Simulation summary

formula, symmetry, case, functional, D(E) averaged from about 0.4 eV below to about 0.4 eV above E_F [states/eV per atom]
ordered Sn0.5Ge0.5, Cm, "neutral H interstitial, supercell of 36 atoms", LDA, 0.146